DFT results

silicon (100) (clean p(2×2) buckled-dimer starting surface, added fluorine coverage 13.5 nm⁻²), one impact of a neutral 50 eV Ar atom, θ_i = 0°, aim point 0.1 Å off the centre of the largest gap between the top atoms, impact parameters 1.44 Å to F (0.5 Å below the top) and 0.89 Å to Si (3.5 Å below the top), T = 0 K, depth zero at the host's topmost atom and positive inward by r2SCAN molecular dynamics (remark: one trajectory, not a mean) => E_k(slab) after 0.8 fs 0.00 eV, E_k(slab) after 5 fs 0.00 eV, E_k(slab) after 9.2 fs 0.00 eV, E_k(slab) after 13.4 fs 0.02 eV, E_k(slab) after 17.7 fs 0.46 eV, E_k(slab) after 22.2 fs 2.66 eV
α-quartz SiO2(0001) with 9.7 geminal silanols per nm², after 6.3 exchanges per nm² of OH for Cl, one impact of a neutral 25 eV Ar atom, incident along the normal, aimed at a point 0.1 Å from the highest Si atom, on a line that passes 1.97 Å from Cl 2.7 Å above the top and 1.32 Å from H 1.7 Å above the top, slab at 0 K, depths below the host's highest atom, negative above it by r2SCAN molecular dynamics (remark: the total energy wasn't well conserved; one trajectory, not a mean) => E_k(slab) after 1.2 fs 0.00 eV, E_k(slab) after 7.1 fs 0.00 eV, E_k(slab) after 13 fs 0.01 eV, E_k(slab) after 19 fs 0.10 eV, E_k(slab) after 25.1 fs 0.69 eV, E_k(slab) after 31.4 fs 1.83 eV